Calculated properties

According to PBE, Ti$_4$HfSe$_{10}$ in P$\bar{3}$m1, #164 ((0001)-plane biaxial strain: -2.4%) has a density of states within about 0.4 eV of the Fermi energy of 0.312 states/eV per atom.

According to PBE+D3(BJ), Mo4S3Se3Te2 in Pm has a shortest center-to-vertex distance in the Te coordination polyhedron of 2.702 angstrom and a maximum distance from Te to its first-shell neighbors of 2.712 angstrom.